DFT results

the gas-phase reaction As(iBu)Cl2 → AsCl2 + iBu | a collision-limit estimate on CCSD(T)//PBE0-D3(BJ) (remark: not checked against measurements) | log10 of an upper bound on the high-pressure rate constant in s⁻¹ (200 °C): -9.0 | log10 of an upper bound on the high-pressure rate constant in s⁻¹ (300 °C): -3.9 | log10 of an upper bound on the high-pressure rate constant in s⁻¹ (400 °C): -0.3
the gas-phase reaction SbMe2 → SbMe + Me | a collision-limit estimate on ωB97M(2)//PBE0-D3(BJ) (remark: not checked against measurements) | log10 of an upper bound on the high-pressure rate constant in s⁻¹ (200 °C): -7.9 | log10 of an upper bound on the high-pressure rate constant in s⁻¹ (300 °C): -3.5 | log10 of an upper bound on the high-pressure rate constant in s⁻¹ (400 °C): -0.5
gas-phase reaction BH2(NMe2) → BH2 + NMe2 | a collision-limit estimate on CCSD(T)//PBE0-D3(BJ) (remark: not checked against measurements) | log10 of an upper bound on the high-pressure rate constant in s⁻¹ (200 °C): -41.5 | log10 of an upper bound on the high-pressure rate constant in s⁻¹ (300 °C): -30.8 | log10 of an upper bound on the high-pressure rate constant in s⁻¹ (400 °C): -23.4
gas-phase reaction PMe2(hmds) → PMe2 + hmds, hmds: bis(trimethylsilyl)amido | a collision-limit estimate on ωB97M-V//PBE0-D3(BJ) (remark: not checked against measurements) | log10 of an upper bound on the high-pressure rate constant in s⁻¹ (200 °C): -17.0 | log10 of an upper bound on the high-pressure rate constant in s⁻¹ (300 °C): -10.4 | log10 of an upper bound on the high-pressure rate constant in s⁻¹ (400 °C): -5.8
the gas-phase reaction BF(OH)2 → B(OH)2 + F | a collision-limit estimate on ωB97M(2)//PBE0-D3(BJ) (remark: not checked against measurements) | log10 of an upper bound on the high-pressure rate constant in s⁻¹ (200 °C): -60.0 | log10 of an upper bound on the high-pressure rate constant in s⁻¹ (300 °C): -46.5 | log10 of an upper bound on the high-pressure rate constant in s⁻¹ (400 °C): -37.0
gas-phase reaction LaCp2(iBu) → LaCp2 + iBu | a collision-limit estimate on r2SCAN-D4//PBE0-D3(BJ) (remark: not checked against measurements) | log10 of an upper bound on the high-pressure rate constant in s⁻¹ (200 °C): -7.3 | log10 of an upper bound on the high-pressure rate constant in s⁻¹ (300 °C): -2.7 | log10 of an upper bound on the high-pressure rate constant in s⁻¹ (400 °C): 0.6
gas-phase reaction TiMe(OMe)3 → Ti(OMe)3 + Me | a collision-limit estimate on ωB97M(2)//PBE0-D3(BJ) (remark: not checked against measurements) | log10 of an upper bound on the high-pressure rate constant in s⁻¹ (200 °C): -6.7 | log10 of an upper bound on the high-pressure rate constant in s⁻¹ (300 °C): -2.0 | log10 of an upper bound on the high-pressure rate constant in s⁻¹ (400 °C): 1.2
gas-phase reaction Rh(thd)(cod) → Rh(cod) + thd, cod: 1,5-cyclooctadiene, thd: 2,2,6,6-tetramethyl-3,5-heptanedionato | a collision-limit estimate on ωB97M-V//PBE0-D3(BJ) (remark: not checked against measurements) | log10 of an upper bound on the high-pressure rate constant in s⁻¹ (200 °C): -24.8 | log10 of an upper bound on the high-pressure rate constant in s⁻¹ (300 °C): -16.5 | log10 of an upper bound on the high-pressure rate constant in s⁻¹ (400 °C): -10.7
gas-phase reaction Ta(OH)4 → Ta(OH)3 + OH | a collision-limit estimate on ωB97M(2)//PBE0-D3(BJ) (remark: not checked against measurements) | log10 of an upper bound on the high-pressure rate constant in s⁻¹ (200 °C): -29.7 | log10 of an upper bound on the high-pressure rate constant in s⁻¹ (300 °C): -21.5 | log10 of an upper bound on the high-pressure rate constant in s⁻¹ (400 °C): -15.7
the gas-phase reaction PMe2Br → PMe2 + Br | a collision-limit estimate on PBE0-D3(BJ) (remark: not checked against measurements) | log10 of an upper bound on the high-pressure rate constant in s⁻¹ (200 °C): -15.4 | log10 of an upper bound on the high-pressure rate constant in s⁻¹ (300 °C): -9.8 | log10 of an upper bound on the high-pressure rate constant in s⁻¹ (400 °C): -5.9
gas-phase reaction SnH3I → SnH2I + H | a collision-limit estimate on ωB97M-V//PBE0-D3(BJ) (remark: not checked against measurements) | log10 of an upper bound on the high-pressure rate constant in s⁻¹ (200 °C): -16.5 | log10 of an upper bound on the high-pressure rate constant in s⁻¹ (300 °C): -10.6 | log10 of an upper bound on the high-pressure rate constant in s⁻¹ (400 °C): -6.5
the gas-phase reaction RhCp(CO)(NMe3) → RhCp(CO) + NMe3 | a collision-limit estimate on CCSD(T)//PBE0-D3(BJ) (remark: not checked against measurements; a ground state's spin is unsure) | log10 of an upper bound on the high-pressure rate constant in s⁻¹ (200 °C): 1.9 | log10 of an upper bound on the high-pressure rate constant in s⁻¹ (300 °C): 4.9 | log10 of an upper bound on the high-pressure rate constant in s⁻¹ (400 °C): 7.0